crystal, symmetry, system, theory, remark, result
Cu5Ge, "R32, #155", -, DFT (r2SCAN), -, lowest optical phonon frequency at Γ (imaginary shown as negative) 106.0 cm-1
Cs2NbF4, "I4/mmm, #139", -, r²SCAN-L, -, calculated energy band gap 0.00 eV
AgNiP, "F-43m, #216", -, WC, -, V/N 14.7 Å³/atom
Sr2SnPbSi, "Pm, #6", -, BEEF-vdW, -, V/N 32.4 Å³/atom
ordered PbSe0.6Te0.4, "R3m, #160", -, DFT (r2SCAN), -, V/N 41.1 Å³/atom
Cu2MoBr6, R-3, -, rVV10, -, net magnetization 0.22 Bohr magnetons per atom
Ga3P2As, "P3m1, #156", "(0001) biaxial strain, ε = -0.75%", DFT-PBEsol, -, strain component in the direction normal to (0001) 0.345 %
HfRh2Ni, "P4/mmm, #123", -, DFT-PBEsol, without LO-TO splitting, highest phonon wavenumber at q = 0 (without LO–TO splitting) 228 cm-1
ordered ZnS0.25Se0.25Te0.5, "R3m, #160", -, DFT-PBEsol, -, bulk modulus B 58 GPa
ordered Cd0.4Zn0.6Se, "R3m, #160", at the lattice parameters of Mg2Zn3Se5, DFT-PBEsol, -, lowest optical phonon frequency at Γ (imaginary shown as negative) 23.00 cm-1
ordered In0.5Ga0.25Al0.25Sb, "Cm, #8", -, DFT-PBEsol, -, θD from elastic constants 220.7 K
Au3PtGa4, "P4/mmm, #123", -, hybrid DFT (HSE06), -, calculated energy band gap 0.00 eV
ordered Ge0.5Si0.5C, "P-6m2, #187", +1.5% [1-100] uniaxial strain, HSE06+D3(BJ), -, calculated min. direct gap 2.385 eV
BaSi6N8O, "Imm2, #44", "biaxially strained by -3.6% in the (001) plane, cell otherwise fixed", CHGNet 0.3.0 (machine-learned potential), -, energy difference ΔE with respect to the unstrained lattice 39.40 meV per atom; mean in-plane stress (negative in compression) -15.46 GPa
ordered Mg0.25Cd0.75Se0.5Te0.5, "Cmm2, #35", -, DFT-PBEsol, doubtful, static k value 10.7
LuAlO3, "P21/m, #11", -, DFT (r2SCAN), without LO-TO splitting, highest phonon wavenumber at q = 0 (without LO–TO splitting) 765 cm-1